Computed values

Y4PdTe4 (space group P-43m); DFT (r2SCAN); computed band gap 0.00 eV